Calculated properties

With HSE, we obtain for the (0001) surface of AuAl [P63/mcm] (9.5 Å film) a computed E_g of 0.00 eV. In the lab, bulk AuAl (monoclinic B31, P21/m) shows a band gap of 0 eV (metallic, no gap).
With GGA-PBEsol, we obtain for GaOY3 [Cmcm] a bulk modulus B_0 of 85 GPa.